First-principles data

formula & space group & method & result & expt. \\
\hline
magnesium metagermanate (MgGeO3) & R32 & PET-OMAD-S (machine-learned potential) & shear modulus (Hill average) 96.65 GPa; Young's modulus (Hill average) 246.1 GPa; elastic constant C11 311.5 GPa; elastic constant C12 125.4 GPa; elastic constant C13 106.3 GPa; elastic constant C33 327.3 GPa & - \\
intermetallic MgYCu3Ag & R3m & PET-OMAD-S (machine-learned potential) & shear modulus (Hill average) 42.61 GPa; Young's modulus (Hill average) 111.0 GPa; elastic constant C11 153.6 GPa; elastic constant C12 63.11 GPa; elastic constant C13 63.25 GPa; elastic constant C33 159.4 GPa & - \\
WPd4 & I4/mmm & HSE06 & shear modulus (Hill average) 80.68 GPa; Young's modulus (Hill average) 213.7 GPa; elastic constant C11 359.1 GPa; elastic constant C12 101.4 GPa; elastic constant C13 158.5 GPa; elastic constant C33 269.8 GPa & - \\
scandium hafnium oxide (Sc2HfO5) & Cmcm & PET-MAD-S 1.6 (machine-learned potential) & shear modulus (Hill average) 68.89 GPa; Young's modulus (Hill average) 181.1 GPa; Poisson's ratio (Hill average) 0.315; longitudinal speed of sound in a polycrystal 6.873 km/s; transverse speed of sound in a polycrystal 3.574 km/s; elastic Debye temperature 501.2 K & - \\
gallium niobate (GaNbO4) & F-43m & MACE-MPA-0 (machine-learned potential) & shear modulus (Hill average) 16.20 GPa; Young's modulus (Hill average) 45.44 GPa; elastic constant C11 90.50 GPa; elastic constant C12 71.02 GPa; elastic constant C44 22.78 GPa; Poisson's ratio (Hill average) 0.402 & - \\
rubidium magnesium antimonide (RbMg4Sb3) & R-3m & PET-MAD-S 1.6+D3(BJ) (machine-learned potential) & shear modulus (Hill average) 19.86 GPa; Young's modulus (Hill average) 48.85 GPa; elastic constant C11 63.05 GPa; elastic constant C12 24.96 GPa; elastic constant C13 12.69 GPa; elastic constant C33 49.36 GPa & - \\
CuGa2LiS3Se & P1 & SevenNet-0 (machine-learned potential) & shear modulus (Hill average) 22.88 GPa; Young's modulus (Hill average) 59.75 GPa; highest zone-centre vibration of the computed cell 345.3 cm⁻¹; energy of mixing from LiCuGa2Se4 and LiCuGa2S4 in the I-4 structure 3.941 meV/atom; Poisson's ratio (Hill average) 0.306; longitudinal speed of sound in a polycrystal 4.574 km/s & - \\
Cs3KAg2P2 & Pm & PET-OMat-S+D3(BJ) (machine-learned potential) & shear modulus (Hill average) 8.68 GPa; Young's modulus (Hill average) 22.31 GPa; Poisson's ratio (Hill average) 0.285; longitudinal speed of sound in a polycrystal 2.514 km/s; transverse speed of sound in a polycrystal 1.379 km/s; elastic Debye temperature 143.4 K & - \\
intermetallic Fe2Pd & Fd-3m & PET-OMat-S (machine-learned potential) & shear modulus (Hill average) 70.64 GPa; Young's modulus (Hill average) 182.5 GPa; elastic constant C11 216.8 GPa; elastic constant C12 110.6 GPa; elastic constant C44 85.50 GPa; Poisson's ratio (Hill average) 0.292 & - \\
BeGe2N4Zn & I-4 & PET-MAD-S 1.6+D3(BJ) (machine-learned potential) & shear modulus (Hill average) 128.8 GPa; Young's modulus (Hill average) 316.4 GPa; elastic constant C11 291.4 GPa; elastic constant C12 135.1 GPa; elastic constant C13 145.8 GPa; elastic constant C33 313.6 GPa & - \\
LaInS2 & P63/mmc & MACE-MPA-0 (machine-learned potential) & shear modulus (Hill average) 16.08 GPa; Young's modulus (Hill average) 40.73 GPa; elastic constant C11 65.03 GPa; elastic constant C12 23.48 GPa; elastic constant C13 13.92 GPa; elastic constant C33 39.69 GPa & - \\
Sn4Si3Ge & Cm & PET-MAD-S 1.6 (machine-learned potential) & shear modulus (Hill average) 31.77 GPa; Young's modulus (Hill average) 80.12 GPa; highest zone-centre vibration of the computed cell 431.4 cm⁻¹; energy of mixing from SnGe and SnSi in the P-6m2 structure 2.455 meV/atom; Poisson's ratio (Hill average) 0.261; Vickers hardness (empirical estimate) 4.797 GPa & - \\
silica (SiO2) & Ama2 & PET-OMAD-S (machine-learned potential) & shear modulus (Hill average) 30.56 GPa; Young's modulus (Hill average) 64.13 GPa; Poisson's ratio (Hill average) 0.049; longitudinal speed of sound in a polycrystal 5.471 km/s; transverse speed of sound in a polycrystal 3.767 km/s; elastic Debye temperature 490.2 K & SiO2 (amorphous): Poisson's ratio = 0.17 (glass), transverse speed of sound = 3.75 km/s (approximate), Debye temperature = 491 K (298 K, from elastic constants, from room-temperature elastic data); SiO2 (amorphous, fused silica): Young's modulus = 72.4 GPa (298 K); SiO2 (amorphous, vitreous): shear modulus = 31 GPa (298 K); SiO2 (α-quartz, P3121): longitudinal speed of sound = 6.05 km/s (298 K) \\
niobium carbide (Nb3C2) & R-3c & PET-OMAD-S (machine-learned potential) & shear modulus (Hill average) 126.9 GPa; Young's modulus (Hill average) 324.2 GPa; elastic constant C11 409.7 GPa; elastic constant C12 133.9 GPa; elastic constant C13 175.7 GPa; elastic constant C33 394.9 GPa & - \\
Al2HfZn3 & P4/mmm & PET-MAD-S 1.6 (machine-learned potential) & shear modulus (Hill average) 32.06 GPa; Young's modulus (Hill average) 86.97 GPa; elastic constant C11 111.0 GPa; elastic constant C12 98.39 GPa; elastic constant C13 78.84 GPa; elastic constant C33 184.1 GPa & - \\
tin silicide (SnSi5) & I-4m2 & GFN1-xTB (tight binding) & shear modulus (Hill average) 37.05 GPa; Young's modulus (Hill average) 96.47 GPa; elastic constant C11 138.8 GPa; elastic constant C12 39.85 GPa; elastic constant C13 63.03 GPa; elastic constant C33 121.6 GPa & - \\